Simulation summary

| Compound | Symmetry | Functional | Calculated band gap [eV] |
|---|---|---|---|
| monoclinic PdAgF4 | P2_1/c, No. 14 | HSE06 | 1.29 |
| BaIr2As2 | I4/mmm | r2SCAN | 0.00 |
| tetragonal ScAcSrO4 | I4mm, No. 107 | HSE06 | 4.90 |
| monoclinic RuCrCa2O6 | C2/m, No. 12 | HSE06 | 1.85 |
| triclinic C18H20Ag2N4O6S2 | P-1, No. 2 | HSE06 | 3.65 |
| hexagonal In3Ir2RhY3 | P-62m, No. 189 | r2SCAN | 0.00 |
| monoclinic YKRb2Cl6 | P2_1/c, No. 14 | HSE06 | 6.87 |
| rhombohedral ZrCl | R-3m, No. 166 | HSE06 | 0.00 |